Computed values

| Formula | Space group | Case | Functional | Result | observed |
|---|---|---|---|---|---|
| Ruddlesden-Popper Ba<sub>2</sub>ZrO<sub>4</sub> | - | - | HSE06 | 300 K lattice thermal conductivity (LTC) along a from the Peierls–Boltzmann equation using HSE06 3.52 W m⁻¹ K⁻¹; BTE-calculated LTC along the b axis at 300 K using HSE06 3.52 W m⁻¹ K⁻¹; component of the lattice thermal conductivity tensor along c at 300 K (DFT-HSE06, BTE) 2.65 W m⁻¹ K⁻¹; MFP below which phonons contribute 50% of κ<sub>lat</sub> at 300 K (HSE06, BTE) 6.5 nm; Tr(κ<sub>L</sub>)/3 of the isotope-pure crystal at 300 K from the phonon Boltzmann equation with HSE06 3.24 W m⁻¹ K⁻¹; HSE06-BTE ratio of four-phonon to total scattering for heat-conducting modes at T = 300 K 21.1 % | - |
| Mg2GaPN4 | Pc | temperature: 300 | Boltzmann equation in r2SCAN | Tr(κ<sub>L</sub>)/3 at 300 K from DFT (r2SCAN) and the Boltzmann transport equation 40.91 W m⁻¹ K⁻¹; lattice contribution to the thermal conductivity along the least conducting axis at 300 K, calculated by solving the BTE with the r²SCAN functional 37.95 W m⁻¹ K⁻¹; ratio of largest to smallest principal lattice thermal conductivity at 300 K from the phonon Boltzmann equation at the r²SCAN level 1.15; average relative linewidth ⟨Γ/ω⟩ at 300 K from the r2SCAN phonon Boltzmann equation 0.56 %; off-diagonal fraction κ<sub>OD</sub>/κ<sub>L</sub> at 300 K (BTE, r2SCAN) 0.48 % | - |
| diphosphorus trisulfide (P<sub>2</sub>S<sub>3</sub>) | P2<sub>1</sub>/c | - | HSE06+D3 | formation energy from the elements -0.2 eV per atom | P2S3 (phase not stated): formation enthalpy -80 kJ/mol |
| Mg<sub>2</sub>Ir<sub>6</sub>B (magnesium iridium boride) | Fm-3m | - | Meep, on r2SCAN | polarization extinction ratio (PER) of the wire grid at 365 nm 27.4 dB; 365 nm transmittance as a wire-grid polarizer 66 % | - |